DFT results

GGA-PBEsol predicts that a substitutional S impurity at the N site (site 2 of 4) in MoN4Ti4V3 in Pmm2, no. 25 (dopant: S, 25%) has a density of states N(E) averaged over approximately EF ± 0.4 eV of 0.806 states/eV per atom.